Compound & Symmetry & Method & R at λ = 450 nm [%] & R at λ = 550 nm [%] & R at λ = 633 nm [%] & R at λ = 650 nm [%] \\
\hline
Pr3Tl5 & Cmcm & DFT (r2SCAN) & 55 & 55 & 55 & 56 \\